{"compound": "substitutional Sb on the Ti site in amorphous Ti₃₈B₂₅N₃₇", "system": "sample mean, one value per site", "method": "DFT-r2SCAN", "remark": "not checked against measurements; a learned potential made the glass; sites were chosen for an easy hop of the host's atom", "vacancy-mediated migration barrier into an adjacent Ti vacancy [eV]": 0.96}
{"compound": "substitutional Pd on the Ti site in amorphous TiB₂", "system": "sample mean, one value per site", "method": "DFT-r2SCAN", "remark": "not checked against measurements; a learned potential made the glass; some hops end in hardly any well; sites were chosen for an easy hop of the host's atom", "vacancy-mediated migration barrier into an adjacent Ti vacancy [eV]": 0.83}
{"compound": "substitutional Zr on the Ti site in amorphous Ti₃₅Al₁₅N₅₀", "system": "sample mean, one value per site", "method": "RPBE on r2SCAN geometries", "remark": "not checked against measurements; a learned potential made the glass; some hops don't start from their lowest state; sites were chosen for an easy hop of the host's atom", "vacancy-mediated migration barrier into an adjacent Ti vacancy [eV]": 0.51}